First-principles data

tetragonal GeS₂ in P4₂/nmc, No. 137, freestanding sheet, 1-layer by r2SCAN+D3(BJ) → formation energy per atom -0.38 eV atom⁻¹
tetragonal PdGa₅ in I4/mcm, No. 140, Cu-for-Pd substitution (Cu_{Pd}), 1 out of 4 by DFT-PBEsol (remark: doubtful) → N(E) within ~0.4 eV of EF 0.239 states/eV per atom
Nb in Im-3m, (110) surface, 14.0 Å film by DFT-PBEsol (remark: doubtful: it includes the strain energy of another functional's geometry) → surface energy per unit area 2.33 J/m^2 [experiment: Nb (Im-3m): mean surface energy = 2.1 J/m² (high temperature, printed temperature unit doubtful)]
cubic KInSn in F4̄3m, No. 216, neutral antisite K on the In sublattice (K_{In}), 24-atom supercell, referenced to the pure elements by PET-OMat-S (machine-learned potential) → energy of formation 1.19 eV